Simulation summary

V2O2Se (space group I4_1md, tetragonal), at a pressure of 4.5 GPa
functional: DFT-LDA
net magnetic moment: 0.00 μB per atom

lanthanum titanium oxide La3TiO6 (space group P-62m, hexagonal)
functional: WC
net magnetic moment: 0.07 μB per atom